DFT results

compound  case  method  remark  VBM depth below vacuum [eV]
PbCl2 (plumbous chloride)  sheet, bilayer, one layer rotated by 180°, Cl directly above Cl  HSE06@PBE  -  8.03
STeW  sheet, double layer, interlayer rotation 180°, S at the W top site  HSE06 hybrid DFT  doubtful  3.40
CdBr2 (cadmium dibromide)  sheet, bilayer, one layer rotated by 180°, Br directly above Br  PBE+D3  -  7.17
GaSe (gallium monoselenide)  sheet, double layer, interlayer rotation 180°, Se at the Ga top site  DFT-LDA  -  5.71
InTe (indium(II) telluride)  sheet  PBE+D3(BJ)  -  5.46
BiSbSnTe4  sheet, double layer, interlayer rotation 180°, Te at the Sb top site  DFT (PBEsol)  -  4.85
WSeTe  sheet, two layers, parallel, Te over Se  rev-vdW-DF2  doubtful  5.51
MoSe2  sheet, two layers, turned 180°, Se over a hollow  r2SCAN meta-GGA  -  5.28
WS2 (tungsten(IV) sulfide)  sheet, double layer, interlayer rotation 180°, S at the W top site  HSE06 hybrid DFT  -  5.87
SnS2 (stannic sulfide)  sheet  HSE06 hybrid DFT  -  7.35
GaInSeTe  sheet, double layer, interlayer rotation 180°, Te at the In top site  PBE+D3(BJ)  doubtful  5.64
MoSeTe  sheet, bilayer, parallel stacking, Se above a hollow site  revTPSS  doubtful  4.16